| Compound | Space group | System | Functional | Result |
|---|---|---|---|---|
| Cr2F3Cl3 | - | sheet, +2.4% uniaxial strain in its plane, at right angles to a shortest lattice vector | GGA-PBE | magnetization M 0.8 μB per atom |
| Nb$_5$ZrN$_6$ | R32, no. 155 | +4.5% (10$\bar{1}$0) biaxial strain, out-of-plane dimension fixed | GGA-PBEsol | calculated E$_g$ 0.0 eV |
| VPtS4 | P2/m | - | PBE+D3(BJ) | density of electronic states g(E) within roughly 0.2 eV on either side of the Fermi level 0.422 states/eV per atom; near-E$_F$ spin polarization 75.39 %; largest local spin magnetic moment μ$_{spin}$ 1.137 μ_B |
| Pb$_3$CdCs$_4$Br$_{12}$ | Im$\bar{3}$m, no. 229 | -1.2% (001) biaxial strain | GGA-PBEsol | strain energy per atom 2.237 meV per atom; mean in-plane normal stress in the tension-positive convention -0.748 GPa |